Computed values

Li2O3Pb (space group C2/c, monoclinic); HSE06; ε_∞: 4.51; refraction index: 2.12; Δn: 0.154; optical reflectivity at photon energies below E_g: 0.129; optical polarizability: 8.24 Å³ per formula unit
Ba4P2S (space group Fd-3m, cubic); r²SCAN and r²SCAN+rVV10; ε_∞: 4.99; ε_0 − ε_∞: 4.86; refraction index: 2.23; Δn: 0.000; optical reflectivity at photon energies below E_g: 0.146; optical polarizability: 39.9 Å³ per formula unit
CaMnO8P2Sr (space group P-1, triclinic); r²SCAN+U and HSE06; ε_∞: 2.76; ε_0 − ε_∞: 6.23; refraction index: 1.66; Δn: 0.024; optical reflectivity at photon energies below E_g: 0.062; optical polarizability: 14.8 Å³ per formula unit
BiIrS (space group P213); r2SCAN; ε_∞: 19.4; ε_0 − ε_∞: 6.42; refraction index: 4.40; Δn: 0.000; optical reflectivity at photon energies below E_g: 0.397; optical polarizability: 12.1 Å³ per formula unit
Ga7InO12 (space group P-1, triclinic); r2SCAN; ε_∞: 3.81; ε_0 − ε_∞: 7.03; refraction index: 1.95; Δn: 0.040; optical reflectivity at photon energies below E_g: 0.104; optical polarizability: 25.2 Å³ per formula unit
C4Ca3O12Sr (space group R32, rhombohedral); r2SCAN (remark: has imaginary modes); ε_∞: 2.58; refraction index: 1.61; Δn: 0.165; optical reflectivity at photon energies below E_g: 0.054; optical polarizability: 21.4 Å³ per formula unit; largest ω_LO among the polar modes: 1576 1/cm
C6H12Cl2GeSe2 (space group Cmc21, orthorhombic); HSE06; ε_∞: 3.55; refraction index: 1.88; Δn: 0.417; optical reflectivity at photon energies below E_g: 0.094; optical polarizability: 29.8 Å³ per formula unit
CsS2Sm (space group R-3m, rhombohedral); r²SCAN and r²SCAN+rVV10; ε_∞: 4.68; ε_0 − ε_∞: 7.48; refraction index: 2.16; Δn: 0.165; optical reflectivity at photon energies below E_g: 0.135; optical polarizability: 15.7 Å³ per formula unit
Ba2HfS5Zn (space group Cmc21, orthorhombic); HSE06; ε_∞: 5.43; refraction index: 2.33; Δn: 0.194; optical reflectivity at photon energies below E_g: 0.160; optical polarizability: 31.5 Å³ per formula unit
B2Ba2ClO6Y (space group P21/m, monoclinic); r2SCAN; ε_∞: 3.11; ε_0 − ε_∞: 8.12; refraction index: 1.76; Δn: 0.088; optical reflectivity at photon energies below E_g: 0.076; optical polarizability: 19.0 Å³ per formula unit
La2O5Sn (space group Pbam, orthorhombic); r2SCAN; ε_∞: 4.76; ε_0 − ε_∞: 16.6; refraction index: 2.18; Δn: 0.125; optical reflectivity at photon energies below E_g: 0.138; optical polarizability: 14.5 Å³ per formula unit
ClO3SbTe (space group Pnma, orthorhombic); HSE06; ε_∞: 4.26; refraction index: 2.06; Δn: 0.182; optical reflectivity at photon energies below E_g: 0.121; optical polarizability: 13.5 Å³ per formula unit